rev-vdW-DF2 predicts that a vanadium-for-Ta substitution in Ge₂HfTa₂Zr (space group #107) (1 in 10) has a density of states N(E) averaged over approximately E_F ± 0.4 eV of 0.505 states/eV per atom.